We ran DFT (r2SCAN) on double perovskite OsInSr₂O₆ and found that its avg. spin mag. moment per Os (own + induced) is 3 Bohr magnetons.

We ran r2SCAN+rVV10 on Cs3BS3 in P21/c and found that its m_h* (23° from a) is 3.5 m0, its effective mass of holes at an angle of 7° to [101] is 8.4 m0 and its b-axis hole mass m_h,b is 10 m0.

When orthorhombic Cr₂YLuO₈ in F222 is calculated with r2SCAN+U, the mean Bader atomic volume of lutetium is 11.5 Å3, the mean Bader atomic volume of yttrium is 11.8 Å3, the mean Bader atomic volume of chromium is 7.6 Å3 and the mean Bader atomic volume of oxygen is 14.5 Å3.

When BaRu4Ge4 in I4/m is calculated with DFT (r2SCAN), the G-modulus is 51.7 GPa, the Young's modulus E is 138 GPa, the lateral contraction ratio ν is 0.34, the D_calc is 8.35 g/cm^3, the bulk modulus −V(∂P/∂V) is 142 GPa and the universal elastic anisotropy (A_U) is 1.2.

When tetragonal Au₅Cu₄Mg in P4/mmm is calculated with DFT (r2SCAN), the formation energy per atom is -0.16 eV/atom.

We ran DFT (r2SCAN) on tetragonal PdIrYGe₂ in I4̄m2 and found that its G-modulus is 41.8 GPa, its Young's modulus E is 114 GPa, its lateral contraction ratio ν is 0.36, its D_calc is 9.92 g/cm^3, its bulk modulus −V(∂P/∂V) is 137 GPa and its universal elastic anisotropy (A_U) is 1.0.

We ran DFT (r2SCAN) on hexagonal Sn₂CoHf₆ in P6̄2m (remark: metallic, and in good metals electrons carry most of the heat) and found that its bulk modulus divided by modulus of rigidity is 1.80, its longitudinal sound velocity is 4.28 km s⁻¹, its transverse sound velocity is 2.42 km s⁻¹, its Debye sound velocity v_D is 2.69 km s⁻¹, its Debye temp. is 292 K and its κ_L,min is 0.68 W/m-K.

We ran r2SCAN+rVV10 on Ba3SrCa2S6 in C2/m and found that its incompressibility is 52 GPa.

When monoclinic C₈H₆Cl₂Cu₂N₄ in P2₁/c is calculated with r2SCAN+rVV10, the elastic modulus c46 is -4.3 GPa.

We ran r2SCAN+rVV10 shifted to the HSE06 gap on hexagonal AgBaAs in P6̄m2 and found that its ordinary refractive index at 589 nm is 4.46 and its refractive index n_c at 589 nm is 3.64.

We ran DFT (r2SCAN) on monoclinic GaIn₃Sr₂ in Cm and found that its intraband plasma frequency is 2.77 eV, its root-mean-square Fermi velocity is 5.74 ×10⁵ m/s, its ρ_0 × λ is 39.5 ×10⁻¹⁶ Ω m², its smallest principal plasma frequency is 2.31 eV, its Drude plasma energy (maximum over directions) is 3.31 eV and its best-axis ρλ is 28.8 ×10⁻¹⁶ Ω m².

When MnAu2Zn6 in C2/m is calculated with DFT (r2SCAN), the largest on-site spin moment (sphere-integrated) is 3.97 Bohr magnetons.